First-principles data

| crystal | space group | system | functional | remark | result |
|---|---|---|---|---|---|
| diamond cubic Si | Fd-3m | Ta substitutional, overall spin moment 0 μB when the defect charge is +1, 1 μB when it is 0 | DFT (r2SCAN) | such energies were too low in their lab check | vertical photoluminescence energy for electron capture at charge +1 0.15 eV; optical ionization energy (vertical) for electron detrapping from charge 0 0.72 eV; vertical photoionization energy for hole emission from charge state +1 0.62 eV |
| the gas-phase dissociative electron attachment e⁻ + SiH(NiPr2) → Si(NiPr2) + H⁻ | - | - | ωB97M-V//ωB97X-D3(BJ) | not checked against measurements | minimum energy thermochemically required for the reaction at 0 K 2.51 eV |